Computed values

## amorphous InGaZnO4 quenched at 3 K/ps, O atom (neighbours Ga at 1.84 Å (which has 4 O), Zn at 1.94 Å (4 O), In at 2.09 Å (5 O); 2.54 Å from the defect) at interstitial H (charge 0; as H on metal; nearest metals Zn at 1.8 Å, Ga at 2.7 Å, Zn at 2.8 Å, Ga at 3.1 Å and Ga at 3.2 Å)
r2SCAN meta-GGA results
remark: a learned potential made the glass; this form is never the stable one in HSE06
net s spin on the atom (in its PAW sphere): 0.005 electrons
net p spin on the atom (in its PAW sphere): 0.044 electrons